Simulation summary

Task: estimate the DFT-r2SCAN result for ordered Sr0.5Ca0.5TiGeO5 (P2_1).
Answer: bulk modulus 115 GPa

Q: What does r²SCAN+rVV10 give for cubic ZrOS?
A: The bulk modulus is 147 GPa.

Q: What does DFT-r2SCAN give for HgIn4Te3 (mercury indium telluride) (P2/c)?
A: The bulk modulus is 35 GPa.

Task: estimate the DFT-r2SCAN result for the Lu-Rh-Bi compound Lu6RhBi2 (P-62m).
Answer: bulk modulus 68 GPa

Task: estimate the r²SCAN+rVV10 result for Ta4CoAs (P4/nbm).
Answer: bulk modulus 227 GPa

Q: What does DFT-r2SCAN give for BiInS2 (bismuth indium sulfide) (R-3m)?
A: The bulk modulus is 40 GPa.

Q: What does DFT-r2SCAN give for KBa2Nb3O9 (potassium barium niobium oxide) (P-3m1)?
A: The bulk modulus is 189 GPa.

Task: estimate the DFT-r2SCAN result for the Ba-Mg-Au compound BaMg5Au3 (Cmcm).
Answer: bulk modulus 52 GPa

Q: What does DFT-r2SCAN give for Pd4InGe (palladium indium germanide) (Pnma)?
A: The bulk modulus is 128 GPa.

Q: What does DFT-r2SCAN give for Sr2CaUO6 (strontium calcium uranium oxide) (P2_1/c)?
A: The bulk modulus is 109 GPa.

Task: estimate the DFT-r2SCAN result for D03 Mn3Si.
Answer: bulk modulus 194 GPa

Task: estimate the DFT (LDA) result for La4As3S (Cmmm).
Answer: bulk modulus 80 GPa

Q: What does DFT-PBEsol give for La2In (P63/mmc)?
A: The bulk modulus is 45 GPa.

Q: What does DFT-r2SCAN give for ilmenite NaBiO3 (R-3)?
A: The bulk modulus is 68 GPa.

Q: What does r²SCAN+rVV10 give for the Li-Zr-In compound LiZr3In4 (P4/mmm)?
A: The bulk modulus is 85 GPa.

Task: estimate the r²SCAN+rVV10 result for Sr4PtO6 (strontium platinum oxide) (R-3c).
Answer: bulk modulus 109 GPa

Task: estimate the DFT-r2SCAN result for the Sc-Pt-Hg compound Sc5Pt4Hg (P4/mmm).
Answer: bulk modulus 130 GPa

Q: What does DFT-r2SCAN give for SrGa5 (P6/mmm)?
A: The bulk modulus is 48 GPa.

Task: estimate the r²SCAN+rVV10 result for NaAsS2 (P2_1/c).
Answer: bulk modulus 23 GPa

Q: What does DFT-r2SCAN give for the Ti-Mn compound Ti3Mn (Immm)?
A: The bulk modulus is 144 GPa.

Task: estimate the DFT-r2SCAN result for the Tm-Pt compound Tm3Pt (Pnma) (non-spin-polarized).
Answer: bulk modulus 61 GPa

Q: What does r²SCAN+rVV10 give for Ti3TeS5 (P3m1)?
A: The bulk modulus is 39 GPa.

Q: What does DFT-r2SCAN give for Mn4Co5Ga (R-3m)?
A: The bulk modulus is 179 GPa.

Task: estimate the DFT-r2SCAN result for the Y-Ni-In compound Y2Ni2In (P4/mbm).
Answer: bulk modulus 87 GPa